| formula | space group | functional | computed bandgap energy [eV] |
|---|---|---|---|
| ordered Ti2Mg0.5Cd0.5 | Cmmm | WC | 0.00 |